Formula & Space group & System & Method & Remark & Result \\
\hline
Ni(iPr-amd)2 adsorbed on Ni/Si-terminated NiSi(111) precovered with 3.9 Cl per nm² & - & 1.54 nm² cell, iPr-amd: N,N'-diisopropylacetamidinate & rev-vdW-DF2 & this method missed its lab check on clean surfaces; the surface itself rearranges; the layer rearranges into a higher form than its reference, and a lower one may exist; an adsorbed state may be short-lived; the search may have missed a lower arrangement of the layer & adsorption energy (negative if bound) -2.28 eV \\
anatase TiO$_2$ & I4$_1$/amd, #141 & Y$_{Ti}$-F$_{O}$, charge +1, spin 1/2, about C2v symmetry, nucleus: O with 2 Ti at 2.13 to 2.14 Å and 1 Y at 2.33 Å, with the most spin & r2SCAN on HSE06 geometries & a lower, rearranged state exists & quadrupole coupling eQVzz/h of ¹⁷O -13.7 MHz; net spin on the atom (in its Voronoi cell) 0.842 electrons \\
4H-SiC & - & Pt$_{Si}$ defect, 4H polytype, hexagonal (h) Si site, charge -1, 3 unpaired electrons & HSE06 (partly with r2SCAN force constants) + T-matrix & not checked against measurements; the defect's scattering is probably a little low; a charged defect's resonance can depend on the cell's size; leaves out scattering by the defect's spin or reorientation; from a small supercell, whose images affect the defect strongly & lowest resonant phonon-scattering frequency (sharp or broad, from the scattering phase shifts) 3.0 THz \\
TiO$_2$ in the rutile structure with Ti partially replaced by Ga and Mo (2 and 1, respectively, in 16 formula units) & - & lowest arrangement found, stress-free, space group Cm & r2SCAN+rVV10 & not checked against measurements & theoretical band gap 1.99 eV \\
HfZrO4 & Pc & Au on Hf's site, net spin 0 μB at charge -1 and 1 μB at charge -2 & DD-r2SCAN + one-dimensional multiphonon theory with HSE06 coupling & the host also self-traps holes; other routes probably dominate; depends on where the coupling is taken; such values missed their lab check badly, and real capture can be far faster & direct multiphonon capture cross-section at 300 K (hole capture at charge -2) 2.3e-22 cm² \\
bixbyite In$_2$O$_3$ & Ia-3, #206 & Rh$_{In}$ defect, on the In site with 6 O neighbours at a mean 2.18 Å, net spin 2 μB at charge +2 and 1 μB at charge +1 & HSE06 + one-dimensional multiphonon theory & the carrier changes its orbital on the way; the host also self-traps holes; from an extrapolated curve; the repulsion is overstated; such values missed their lab check badly, and real capture can be far faster & direct multiphonon capture cross-section at 300 K (hole capture at charge +1) 1e-21 cm²; direct multiphonon capture cross-section at 150 K (hole capture at charge +1) 2.2e-23 cm²; direct multiphonon capture cross-section at 450 K (hole capture at charge +1) 6e-21 cm²; direct multiphonon capture coefficient at 300 K (hole capture at charge +1) 5.3e-15 cm³/s; activation energy of the capture cross-section near 300 K (hole capture at charge +1) 0.12 eV \\
O adsorbed on clean ZrN(100), coverage 4.8 nm⁻² & - & reaction H2O(g) → O(surface) + H2(g), 0.84 nm² cell & r2SCAN+rVV10 & not checked against measurements; a rebuilt layer, which a real surface needn't reach & mean reaction energy (from zero up to this coverage) -1.83 eV \\
wet-etch step in which aqueous HF$_2$⁻ and NH$_4$⁺ together break the Ge-Si bond of the SiGe model GeH$_2$(OH)-SiH$_3$ & - & 3 further explicit waters, etchant at 1 mol/L, its parts already together, direct path with no adduct & PBE0-D3(BJ)/SMD//B3LYP-D4 & this method missed its lab check; the change with temperature is unreliable; ωB97M-V's barriers for Ge and SiGe are far above those from measured etch rates & log10 of the Eyring rate per bond in s⁻¹ (80 °C, 1 mol/L of preassociated etchant) -10.4 \\